Within hybrid DFT (HSE06), KZn4P3 (No. 166) is found to have a calculated band gap of 1.16 eV.
Within HSEsol, cubic cadmium peroxide (No. 205) is found to have a calculated band gap of 3.04 eV.
Pr2MgGeO6 (No. 148) was studied in hybrid DFT (HSE06) (remark: 4f levels left out), where its calculated band gap equals 6.15 eV.
Within r²SCAN+rVV10, tolovkite (IrSbS) (P213) is found to have a calculated band gap of 1.71 eV.
Within an optimally tuned hybrid with spin-orbit coupling, tetragonal thallium(I) perrhenate is found to have a calculated band gap of 5.52 eV.
Within DFT (r2SCAN), Ag2CuSbTe4 (No. 121) is found to have a calculated band gap of 0.00 eV.
Within DD-r²SCANH with spin-orbit coupling, Zn3BeS4 (No. 160) is found to have a calculated band gap of 4.42 eV.
ScNiSi (No. 62) was studied in DFT (r2SCAN), where its calculated band gap equals 0.00 eV.